r2SCAN meta-GGA run on NiY2La (P4/mmm, no. 123) finished: resistivity–mean free path product along the worst axis = 17.3 ×10⁻¹⁶ Ω m²
r2SCAN meta-GGA run on InCu2La8 (C2/m, no. 12) finished: resistivity–mean free path product along the worst axis = 39.5 ×10⁻¹⁶ Ω m²
r2SCAN meta-GGA run on Cu2CaSb2 (P4/nmm, no. 129) finished: resistivity–mean free path product along the worst axis = 81.9 ×10⁻¹⁶ Ω m²
r2SCAN meta-GGA run on PtPd3Mn (Cmcm, no. 63) finished: resistivity–mean free path product along the worst axis = 17.3 ×10⁻¹⁶ Ω m²